DFT results

tilasite (CaMgAsO4F)
functional: DFT-HSE06
formation energy: -2.62 eV per atom

Ir5 Sb5 Ta4 (space group I-4)
functional: DFT-r2SCAN
formation energy: -0.60 eV per atom

O6 Pt1 Y2 Zn1 (space group C2/m)
functional: DFT-PBEsol
formation energy: -2.29 eV per atom

Sb4 Y2 Zn1 (space group P-4m2)
functional: DFT-PBEsol
formation energy: -0.71 eV per atom

Hg2 Pb3 S6 Sn1 (space group P3m1)
functional: PET-OMAD-S (machine-learned potential)
formation energy: -0.37 eV per atom

Ag2 Ba2 Se1 Te2 (space group C2/m)
functional: PBEsol+D3
remark: doubtful: it includes the strain energy of another functional's geometry
formation energy: -1.01 eV per atom

C14H26NiO6 (space group P-1)
functional: r2SCAN+rVV10
formation energy: -0.41 eV per atom

Cr1 Mn1 Pt6 (space group P4/mmm)
functional: DFT-PBEsol
formation energy: -0.28 eV per atom

Ge1 Mg2 Ni4 Zr1 (space group P4/mmm)
functional: SOGGA
formation energy: -0.26 eV per atom

C2 Cs1 Ni1 Rb1 (space group P-6m2)
functional: r2SCAN+rVV10
formation energy: 0.05 eV per atom

In4 S3 Te1 (space group C2/m), Cm ordering, 0% unlike pairs
functional: PBEsol+D3(BJ)
remark: doubtful: it includes the strain energy of another functional's geometry
formation energy: -0.46 eV per atom

Ag6 Co1 (space group R-3m)
functional: OFR2
remark: doubtful: it includes the strain energy of another functional's geometry
formation energy: 0.25 eV per atom

Pd5 Te1 W1 (space group P4/mmm)
functional: MACE-MPA-0 (machine-learned potential)
formation energy: -0.10 eV per atom

Mn4 Mo5 V1 (space group P4/mmm)
functional: PET-OMat-S (machine-learned potential)
formation energy: 0.06 eV per atom

Hf2 S10 Sn1 V2 (space group P-3m1)
functional: rVV10
formation energy: -1.11 eV per atom

Rb2O (rubidium oxide) (space group R-3m)
functional: DFT-PBEsol
formation energy: -0.95 eV per atom
expt.: Rb2O (Fm-3m): formation enthalpy -339 kJ/mol, or -1.171 eV/atom (298 K)

Bi1 La1 O6 Pb1 Zr1 (space group R3)
functional: DFT-HSE06
formation energy: -2.43 eV per atom

Ru11 Si5 (space group Pm-3m)
functional: DFT (LDA)
remark: doubtful: it includes the strain energy of another functional's geometry
formation energy: -0.16 eV per atom

Bi1 Cu1 Sr1 (space group P-6m2)
functional: PET-MAD-S 1.6 (machine-learned potential)
formation energy: -0.63 eV per atom

Cd3 S2 Se4 Zn3 (space group P3m1)
functional: DFT-PBEsol
formation energy: -0.61 eV per atom

C4H3IN2 (space group Pnma)
functional: PET-MAD-S 1.6+D3(BJ) (machine-learned potential)
formation energy: 0.05 eV per atom

Nb1 Rb3 Se2 Te2 (space group Fmm2)
functional: DFT-HSE06
formation energy: -1.08 eV per atom

Y2Os2CGe2 (space group C2/m)
functional: BEEF-vdW
formation energy: -0.57 eV per atom

Ba5 S2 Se2 Te1 (space group Immm)
functional: DFT-PBEsol
formation energy: -2.01 eV per atom